DFT results

At the PBEsol, quasi-harmonic to first order level, Er2NiGa3 (Cm, no. 8) shows a PBEsol mean coefficient of linear thermal expansion (CLTE) between 300 and 1000 K of 14.0 10⁻⁶/K, an α_L (directional mean, 300 K, PBEsol) of 13.5 10⁻⁶/K, a mode-averaged Grüneisen parameter at 300 K calculated with the PBEsol functional of 1.70 and a thermal pressure coefficient αK_T at 300 K (PBEsol) of 3.80 MPa/K.

According to PBEsol, quasi-harmonic to first order, LaPd2Ga2 (P4/nmm, no. 129) has a PBEsol mean coefficient of linear thermal expansion (CLTE) between 300 and 1000 K of 12.9 10⁻⁶/K, an α_L (directional mean, 300 K, PBEsol) of 12.5 10⁻⁶/K and a mode-averaged Grüneisen parameter at 300 K calculated with the PBEsol functional of 1.91.